Simulation summary

Al-Pt-Ni compound Al5PtNi2 (space group I4/mmm), on the lattice of Fe5PtNi2
functional: HSE06
DOS near EF (about ±0.2 eV): 0.145 states/eV per atom

Nb-Zn-In compound Nb3ZnIn2 (space group P4/mmm), at 3 GPa
functional: PBEsol
remark: doubtful
DOS near EF (about ±0.2 eV): 0.420 states/eV per atom

In-Ga compound In8Ga3 (space group C2/m)
functional: r²SCAN
density: 7.077 g/cm3
average nearest-neighbor distance: 3.139 Å
average nearest-neighbor distance at the 12-coordinate Ga site: 3.244 Å

Mg-Cu-Al compound Mg3Cu4Al (space group I4/mmm)
functional: PET-OMat-S (machine-learned potential)
bulk modulus B0: 79 GPa

beryllium telluride (space group P4_2/mnm)
functional: rSCAN
remark: doubtful: it includes the strain energy of another functional's geometry
ΔEf: -0.41 eV atom⁻¹

hafnium tantalum molybdenum sulfide Hf2TaMoS8 (space group P3m1)
functional: rVV10
ΔEf: -1.26 eV atom⁻¹

arsenic(II) sulfide (space group C2/c)
functional: HSE06+D3(BJ)
theoretical Eg: 2.38 eV
measured: AsS (realgar, P21/c): band gap = 2.5 eV

Co3Ni (space group I4/mmm), +2% uniaxial strain along [110]
functional: LDA
DOS near EF (about ±0.2 eV): 1.111 states/eV per atom
spin polarization near the Fermi level: -68.61 %
max. atomic spin moment ms: 1.609 μB

Nb3WFe2 (space group P4/mmm), spins ferromagnetic
functional: LDA
DOS near EF (about ±0.4 eV): 0.944 states/eV per atom
spin polarization near the Fermi level: 25.46 %
max. atomic spin moment ms: 1.090 μB

C4HfSi2Ta (space group P3m1)
functional: LAK
reflectance at 589 nm: 26.38 %
refractive index n (λ = 589 nm): 2.668
extinction coefficient at 589 nm: 1.020
refractive index n (λ = 193 nm): 2.805
extinction coefficient at 193 nm: 1.776

Co3Cu (space group P-6m2)
functional: WC
total magnetic moment per atom: 1.16 Bohr magnetons per atom

Al4Br6CO (space group R3m)
functional: mBEEF
harmonic mean of the directional hole effective masses: 1.276 m0